Simulation summary

Crystal  Symmetry  System  Functional  Remark  Surface formation energy [J m-2]
IrScO4  P21/c  (001)-oriented surface, 10.6 Å film  MS-PBEl  doubtful: it includes the strain energy of another functional's geometry  1.15
TlBeCl3  C2/m  (001)-oriented surface, 10.5 Å film  DFT-PBEsol  -  0.04